Calculations on the (110) Co1 Hf1 In1 Ir1 surface (F-43m, #216) (6.7 Å film) with PBEsol yield a surface energy σ of 1.9 J m⁻².

Calculations on the (110) Au2 Bi1 Mg1 surface (P4/mmm, #123) (12.1 Å film) with r2SCAN yield a surface energy σ of 0.6 J m⁻².

With r2SCAN+D4, we obtain for the (11-20) Ga1 H1 Rb1 Sb1 surface (P3m1, #156) (8.7 Å film) (remark: doubtful: it includes the strain energy of another functional's geometry) a surface energy σ of 0.4 J m⁻².

With PBEsol, we obtain for the (110) Hf1 Ir1 Mo1 Zr1 surface (F-43m, #216) (11.5 Å film) a surface energy σ of 2.5 J m⁻².

With r2SCAN, we obtain for the (11-20) surface of ScCuIn (P63/mmc) (9.0 Å film) a surface energy σ of 1.4 J m⁻².

With LDA (VWN), we obtain for the (101) Bi1 Zr1 surface (P4/nmm, #129) (13.4 Å film) (remark: doubtful: it includes the strain energy of another functional's geometry) a surface energy σ of 1.2 J m⁻².

Calculations on the (110) Ni1 Ru1 Sc1 Zn1 surface (F-43m, #216) (6.4 Å film) with HISS (remark: doubtful: it includes the strain energy of another functional's geometry) yield a surface energy σ of 1.9 J m⁻².

With HSE03, we obtain for the (010) C54 RuAl2 surface (8.0 Å film) (remark: doubtful: it includes the strain energy of another functional's geometry) a surface energy σ of 2.6 J m⁻².

Calculations on the (11-20) Ca1 Ga1 Ni2 surface (P6_3/mmc, #194) (10.2 Å film) with LDA (remark: doubtful: it includes the strain energy of another functional's geometry) yield a surface energy σ of 1.7 J m⁻².

With SevenNet-l3i5 (machine-learned potential), we obtain for the (001) surface of Ca2Ni (Cmcm) (11.9 Å film) a surface energy σ of 0.5 J m⁻².

Calculations on the (010) surface of Sr3As2 (Immm) (6.0 Å film) with r2SCAN yield a surface energy σ of 0.4 J m⁻².

Calculations on the (010) ordered CdS0.75Se0.25 surface (C2/m, #12) (5.8 Å film) with PBEsol yield a surface energy σ of 0.8 J m⁻².

Calculations on the (100) Pb4 Se5 Sn1 surface (C2/m, #12) (18.6 Å film) with r2SCAN-L (remark: doubtful: it includes the strain energy of another functional's geometry) yield a surface energy σ of 0.4 J m⁻².

With WC, we obtain for the (110) ordered Sn0.75Ge0.25Se surface (P2/c, #13) (10.5 Å film) (remark: doubtful: it includes the strain energy of another functional's geometry) a surface energy σ of 0.3 J m⁻².

Calculations on the (0001) surface of Pd3Se2 (R32) (5.2 Å film) with PBEsol yield a surface energy σ of 1.1 J m⁻².

With r2SCAN, we obtain for the (10-11) Hg1 Pb2 Sr4 surface (R-3m, #166) (9.6 Å film) a surface energy σ of 0.8 J m⁻².